Computed values

Calculations on MgSc₂Hf (R3̄m) with LDA yield a density of states within about 0.2 eV of the Fermi level of 1.389 states/eV per atom and a mean Fermi velocity of 1.812 10⁵ m/s.

With PBEsol, we obtain for Mn₂FeGa (Fm3̄m) a volume of 12 Å³ per atom.

Calculations on C substituting for P in V₅P₃ (P6₃/mcm) (1 in every 12 substituted) with r2SCAN yield a lattice constant a of 6.863 Å, a lattice constant c of 4.770 Å, a mean distance from the doped site to its 11 nearest neighbours of 2.452 Å and a change in volume per atom of -1.796 %.

Calculations on a (110) surface slab of Fr₃Bi (roughly 10 Å in thickness, outermost Fr sites occupied by Cs) with PBEsol yield a mean distance to the nearest neighbour of 3.921 Å, a height between the outermost atoms of 7.476 Å and a distance from a replaced site to the nearest atom of the rest of the film of 3.926 Å.

With PBEsol, we obtain for a (101̄0) surface slab of TiCoGe (thickness: approx. 10 Å, indexing: ordered cell, substitution: Mo for outermost Co) a mean distance to the nearest neighbour of 2.417 Å, a height between the outermost atoms of 9.374 Å and a distance from a replaced site to the nearest atom of the rest of the film of 2.437 Å.

Calculations on the CaTaNO₂(100) surface (I4/mcm) (film thickness 10.9 Å) with PBEsol yield a surface energy of 1.2 J/m².

With rVV10, we obtain for a neutral missing Mn atom in WMn₂Ga (Fm3̄m) (32-atom supercell, referenced to the pure elements) a formation energy of 1.3 eV.

With vdW-DF2, we obtain for As substituting for S (site 4 of 4) in RbSbS2 (P-1) (1 in 16) a calculated gap between filled and empty levels of 0.295 eV.

Calculations on In2AlSb3 (Pmmn) with PBEsol yield a lattice constant a of 5.009 Å, a lattice constant b of 5.856 Å and a lattice constant c of 10.52 Å.

With WC, we obtain for CaFeNiAs2 (I-4m2) (remark: not the ground state) a density of states within about 0.2 eV of the Fermi level of 0.647 states/eV per atom, a spin polarisation near the Fermi level of -15.33 % and a largest spin moment on one atom of 1.990 μB.

Calculations on S substituting for O in Al₂CO (I4̄2d) (1 in every 8 substituted) with DD-RSH-CAM yield a calculated widest gap near the Fermi level of 2.706 eV and a calculated gap between filled and empty levels of 2.706 eV.

Calculations on the Hf₃Co₂Zn₃(101̄0) surface (P6̄2m) (film thickness 17.4 Å) with vdW-DF3-opt1 yield a density of states within about 0.2 eV of the Fermi level of 0.701 states/eV per atom.

With r2SCAN-L, we obtain for Br substituting for S in Hf2TiSSe5 (P3m1) (1 in 4) (remark: doubtful: it includes the strain energy of another functional's geometry) a substitution energy of 0.6 eV.

With HISS, we obtain for the hexagonal ZrO(101̄0) surface (film thickness 16.7 Å) a density of states within about 0.2 eV of the Fermi level of 0.242 states/eV per atom.

Calculations on a (010) surface slab of Hf₂S₃ (ca. 11 Å thick) with PBEsol yield a work function of 4.1 eV.

With HSE06, we obtain for ordered Mg₀.₅Zn₀.₅VO₃ (Amm2) (remark: doubtful: it includes the strain energy of another functional's geometry) an energy of mixing from MgVO3 and ZnVO3 in the Cmcm structure of -0.591 meV/atom.

With PBEsol, we obtain for a neutral Ca self-interstitial in Ca₂Zn₇Al (P4̄m2) (30-atom supercell, referenced to the pure elements) (remark: doubtful) a formation energy of 1.7 eV.

Calculations on SrMgPd₂Ga (I4̄m2) with PBEsol yield a density of states within about 0.2 eV of the Fermi level of 0.454 states/eV per atom, a shear modulus (Hill average) of 22.47 GPa, a Young's modulus (Hill average) of 61.14 GPa, an elastic constant C11 of 96.86 GPa, an elastic constant C12 of 48.87 GPa and an elastic constant C13 of 67.07 GPa.

With PBEsol, we obtain for the Nb₂Te(001) surface (C2/m) (film thickness 9.5 Å) a work function of 3.7 eV.

With PBEsol, we obtain for Pd₃Pt₃Ge₈ (P2/m) a mean distance from Pt to its 8 nearest neighbours of 2.609 Å and a mean distance from Pd to its 8 nearest neighbours of 2.608 Å.

With GAM, we obtain for La substituting for Y (8-fold site) in Y₃Pd₂Ga (P4/mmm) (1 in every 12 substituted) a density of states within about 0.4 eV of the Fermi level of 0.741 states/eV per atom.

Calculations on La2CoPdC (P4/mmm) with TPSS yield a density of states within about 0.4 eV of the Fermi level of 0.546 states/eV per atom.

Calculations on a neutral missing Ag atom (next to 2 Ag, 5 Al and 5 Zn) in Ag₃Zn₄Al₄ (P1̄) (cell size N_atoms = 33) with r2SCAN+rVV10 yield a density of states within about 0.4 eV of the Fermi level of 0.298 states/eV per atom.

Calculations on a neutral Se self-interstitial in ordered ZnS₀.₅Se₀.₅ (Cm) (cell size N_atoms = 24) with PBEsol yield a largest shift of a host atom of 1.024 Å.

With HISS, we obtain for neutral Sn on the Au site (next to 3 Bi, 2 Cu and 3 Sn) in Au₂Cu₂Sn₃Bi (P3m1) (cell size N_atoms = 32) a density of states within about 0.4 eV of the Fermi level of 0.344 states/eV per atom.

Calculations on the (110) surface of Li2BrI (I-42d) (10.7 Å film) with HSEsol yield a calculated band gap of 5.5 eV.

Calculations on Nb₂AuC (R3m) with r2SCAN yield a density of states within about 0.2 eV of the Fermi level of 0.659 states/eV per atom and a mean Fermi velocity of 4.045 10⁵ m/s.

Calculations on a neutral missing Sc atom (next to 3 S and 3 Se) in ordered ScSe₀.₂₅S₀.₇₅ (P6₃/mmc) (48-atom supercell, referenced to the pure elements) with r2SCAN-L (remark: doubtful: it includes the strain energy of another functional's geometry) yield a formation energy of 1.1 eV.

With rev-vdW-DF2, we obtain for a 2D sheet of Ta₅Se₂ (I4/mmm) (layer number N = 1) a density of states within about 0.2 eV of the Fermi level of 0.681 states/eV per atom.

With PBEsol, we obtain for the (100) surface of Pt2PdNi6 (P42/mnm) (15.3 Å film) a mean distance to the nearest neighbour of 2.454 Å, a distance between the film's outermost nuclei of 14.03 Å and a shortest distance between two atoms of 2.321 Å.

With LDA, we obtain for ordered Sr₀.₅Ca₁.₅Si₀.₅Ge₀.₅ (Pm) (remark: doubtful: it includes the strain energy of another functional's geometry) an energy of mixing from SrCa3Ge2 and SrCa3Si2 in the Pmc21 structure of -0.197 meV/atom.

With r2SCAN, we obtain for the Cs₂CrF₆(110) surface (Fm3̄m) (film thickness 12.6 Å) an ionization potential of 6.5 eV.